Computed values

compound	symmetry	system	method	result
EuRh2As2	I4/mmm	-	DFT-PBE	maximum atom-resolved spin moment 6.548 μ_B
CN2Nb6	P312	-	DFT-r2SCAN	DOS near EF (about ±0.2 eV) 0.310 states/eV per atom
Al3AsP2	P3m1	+3.38% [11-20]/[1-100] shear strain	DFT-PBEsol	electron band mass 0.32 m_e
Pb2SnTiSe6	Pmm2	-	DFT-PBE	calculated energy gap 0.00 eV
B12Ho6Ni5Sm2	C2/m	-	DFT-PBE	cell length a 27.12 angstrom; b-axis lattice constant 3.632 angstrom; c-axis length 7.241 angstrom; angle between the a and c axes of the conventional cell 105.3 °
Cl2CuI2Sb	P3m1	pressurized to 3 GPa	PBE+D3(BJ)	volume 25.4 A^3/atom
Ga3Al3As5Sb	Cm	+2% biaxial strain in the (001) plane	DFT-PBE	calculated energy gap 0.27 eV
BiGa2InO6	R3	+3.6% [1-100]/[0001] shear strain	DFT-PBE	calculated energy gap 1.88 eV